First-principles data

zinc blende indium antimonide in F-43m (ε = +1.6% along [111], all other strain components zero) was studied in DFT-LDA, where its energy relative to the unstrained cell equals 2.257 meV/atom and its uniaxial stress, positive in tension equals 1.319 GPa.
Within PET-MAD-S 1.6 (machine-learned potential), Si2GeO6 in C2 ((001) in-plane biaxial strain of +3%) is found to have an energy relative to the unstrained cell of 5.866 meV/atom and a mean in-plane stress, positive in tension of 2.347 GPa.
hafnium germanate in Cmmm ((001) in-plane biaxial strain of +3%) was studied in DFT-LDA, where its energy relative to the unstrained cell equals 23.49 meV/atom and its mean in-plane stress, positive in tension equals 11.51 GPa.
Hf2TiN3 in P-3m1 ((0001) in-plane biaxial strain of -4.5%) was studied in CHGNet 0.3.0 (machine-learned potential), where its energy relative to the unstrained cell equals 29.80 meV/atom and its mean in-plane stress, positive in tension equals -10.29 GPa.
sulfur in P3121 ((11-20) in-plane biaxial strain of +2.4%) was studied in PBE+D3(BJ), where its energy relative to the unstrained cell equals 5.687 meV/atom and its mean in-plane stress, positive in tension equals 1.621 GPa.
Within DFT-LDA, sphene (calcium titanium silicate) in C2/c ((100) in-plane biaxial strain of +1.5%) is found to have an energy relative to the unstrained cell of 5.664 meV/atom and a mean in-plane stress, positive in tension of 5.279 GPa.
AlB2N2P in Cm (+1% biaxial (001) strain at constant perpendicular cell length) was studied in PBE+D3(BJ), where its energy relative to the unstrained cell equals 1.653 meV/atom and its mean in-plane stress, positive in tension equals 2.451 GPa.
Within PET-OMat-S (machine-learned potential), In6AsSb5 in P3m1 ((0001) in-plane biaxial strain of +3%) is found to have an energy relative to the unstrained cell of 15.17 meV/atom and a mean in-plane stress, positive in tension of 2.146 GPa.